Calculations on decomposition of adsorbed MoO$_{2}$(CH$_{3}$)Cl to adsorbed MoO$_{2}$Cl and adsorbed CH$_{3}$ on the Mo(110) surface with harmonic transition-state theory on RPBE//rev-vdW-DF2 (remark: the barrier may be too low, as DFT didn't follow the whole path) yield a log10 k$_{fwd}$ (s⁻¹) at 200 °C of 8.9, a log10 k$_{fwd}$ (s⁻¹) at 300 °C of 9.6, a log10 k$_{fwd}$ (s⁻¹) at 400 °C of 10.1 and a log10 of the reverse rate constant in s⁻¹ at 300 °C, per site at unit coverages of 5.3.

Calculations on the reaction Ru(C2H5)Cp(CO)* → Ru(C2H5)(CO)* + (Cp)* on Ru(10-15) with harmonic transition-state theory on optB88-vdW//rev-vdW-DF2 (remark: the same calculation in rev-vdW-DF2 missed its lab check on barriers; the barrier may be too low, as DFT didn't follow the whole path; the barrier may be far too high, as the path may not begin at the reactant's lowest pose) yield a log10 k$_{fwd}$ (s⁻¹) at 200 °C of 8.4, a log10 k$_{fwd}$ (s⁻¹) at 300 °C of 9.2, a log10 k$_{fwd}$ (s⁻¹) at 400 °C of 9.7 and a log10 of the reverse rate constant in s⁻¹ at 300 °C, per site at unit coverages of 6.1.

Calculations on *CHNH$_{2}$ → *CHNH + *H over Rh(111) with harmonic transition-state theory on rev-vdW-DF2 (remark: this method missed its lab check on barriers) yield a log10 k$_{fwd}$ (s⁻¹) at 200 °C of 5.0, a log10 k$_{fwd}$ (s⁻¹) at 300 °C of 6.5, a log10 k$_{fwd}$ (s⁻¹) at 400 °C of 7.6 and a log10 of the reverse rate constant in s⁻¹ at 300 °C, per site at unit coverages of 4.2.

With harmonic transition-state theory on RPBE//rev-vdW-DF2, we obtain for the surface step CH$_{2}$CH* + O* → CH$_{2}$C* + OH* on the (211) face of iridium a log10 of the forward rate constant in s⁻¹ at 200 °C, per site at unit coverages of -7.2, a log10 of the forward rate constant in s⁻¹ at 300 °C, per site at unit coverages of -3.7, a log10 of the forward rate constant in s⁻¹ at 400 °C, per site at unit coverages of -1.3 and a log10 of the reverse rate constant in s⁻¹ at 300 °C, per site at unit coverages of -2.0.

Calculations on SiHF* dissociation into SiH* and F* on the Si-terminated C49-TiSi$_{2}$(021) surface (a < c < b) with harmonic transition-state theory on RPBE//rev-vdW-DF2 yield a log10 k$_{fwd}$ (s⁻¹) at 200 °C of 5.9, a log10 k$_{fwd}$ (s⁻¹) at 300 °C of 7.1, a log10 k$_{fwd}$ (s⁻¹) at 400 °C of 7.9 and a log10 of the reverse rate constant in s⁻¹ at 300 °C, per site at unit coverages of 6.0.